DFT results

Ni5SiSeS (Cmcm) | rev-vdW-DF2 | formation energy: -0.45 eV per atom
MgLa3Pt2AuIn2 (Amm2) | PET-OMAD-S (machine-learned potential) | B0: 78 GPa
TlIn4I5 (R-3m) | SCAN | calculated width of the largest electronic gap close to EF: 1.659 eV | calculated energy separation between the highest filled and lowest empty states: 1.659 eV
Te2Se (R3m), sheet, 4 layers | vdW-DF-C09 | energy of cleavage: 0.52 J/m2
TaNbCAs (P-3m1), Si(As) defect, 1 in 8 | HSE06 | substitutional energy: 0.56 eV
RhCoZnSn (F-43m), (110) surface, 8.6 Å film | LDA (remark: doubtful) | vacuum work function: 5.02 eV
Sc4PdNi2Cu (R-3m), neutral Va(Pd) defect, 32-atom cell | HSE06 | D(E) averaged from about 0.4 eV below to about 0.4 eV above EF: 0.540 states/eV per atom
CaPt3P (C2/m) | HSE06 | D(E) averaged from about 0.4 eV below to about 0.4 eV above EF: 0.333 states/eV per atom